DFT results

With PBEsol + Boltzmann transport with a constant relaxation time, we obtain for V2H in C2/m, #12 (r2SCAN structure, axes b < a < c) (remark: the same calculation in r2SCAN missed its lab check on Hall coefficients for a constant mean free path; the lattice has imaginary phonons at 295 K in one or more functionals) an ordinary weak-field Hall coefficient at 295 K (negative if electron-like) (averaged over directions) of 1.53 ×10⁻¹⁰ m³/C.
Calculations on the reaction SiHCl* → Si* + HCl(g) (elimination from an adsorbed fragment; the group's Cl leaves with one of its own H atoms) bridging the two atoms of one dimer (Ge and Ge) on otherwise clean Si(001)-(2×1) with all first-layer atoms being Ge (2.36 nm² cell) with r2SCAN+rVV10 (remark: not checked against measurements) yield a reaction energy (to the separated products) of 2.35 eV, a reaction energy (to the adsorbed products, before desorption) of 2.00 eV and a desorption energy of the gaseous product of 0.35 eV.
Calculations on a Ga atom (bonded to 4 O; 2.64 Å from the defect) at interstitial H (charge -1; as a hydroxyl; nearest metals Ga at 2.3 Å, Ga at 2.6 Å, In at 2.9 Å, Ga at 2.9 Å and Zn at 3.0 Å) in non-crystalline InGaZnO4 formed by cooling at 270 kelvin per picosecond with HSE06 on r2SCAN geometries (remark: such values missed their lab check; a learned potential made the glass; metals trap two of the electrons, and in HSE06 such forms are almost never as stable as charge +1; includes a lasting rearrangement of the glass) yield a quadrupole coupling C_Q of ⁷¹Ga of 13.3 MHz.
With harmonic transition-state theory on RPBE//rev-vdW-DF2, we obtain for N(CH3)2* → CH3NCH2* + H* on Rh(111) a log10 of the forward rate constant in s⁻¹ (200 °C) of 8.4, a log10 of the forward rate constant in s⁻¹ (300 °C) of 9.2, a log10 of the forward rate constant in s⁻¹ (400 °C) of 9.8 and a log10 of the backward rate constant in s⁻¹ (300 °C, per site at unit coverages) of 6.6.
Calculations on a lattice vacancy (Vac_Ge) in diamond-cubic Ge (at the measured lattice, charge -2, spin 1, about C3v symmetry, nucleus: Ge with 4 Ge at 2.46 to 2.52 Å, 4.44 Å from the atom with the most spin, mean of 3 alike) with DD-PBE0 on HSE06 geometries (remark: the ground state is unsure; probably depends on the cell's size; sensitive to the k-mesh; the isotropic part lacks core polarization) yield an isotropic ⁷³Ge hyperfine coupling a of -2.98 MHz and an axial ⁷³Ge hyperfine coupling b (A∥ = a + 2b) of -0.49 MHz.
With optB88-vdW//rev-vdW-DF2, we obtain for Ta(CH3)4Cl on Al-terminated Al3Ta(110) (remark: the same calculation in rev-vdW-DF2 missed its lab check) a formation energy (against Ta(s), CH4(g), HCl(g) and H2(g)) of 1.12 eV.
Calculations on the reaction O-Hf(C5H5)(NMe2)2* + H → O-Hf(C5H5)(NMe2)* + HNMe2 (ligand's removal by a hydrogen atom; following O-H* + HfCp(NMe2)3 → O-Hf(C5H5)(NMe2)2* + HNMe2; the grafted Hf is bonded to one O of the surface) on hydroxylated α-cristobalite SiO2(101) with 4.9 single silanols per nm² (1.63 nm² cell) with rev-vdW-DF2//r2SCAN+rVV10 (remark: not checked against measurements) yield a transition-state energy (relative to the separated reactants) of -0.43 eV.
Calculations on the gas-phase dissociative ionization e⁻ + SiCpMe2 → SiCpMe⁺ + CH3 + 2 e⁻ with B2GP-PLYP-D3(BJ)//ωB97X-D3(BJ) (remark: not checked against measurements) yield a thermochemical threshold energy at 0 K of 9.24 eV.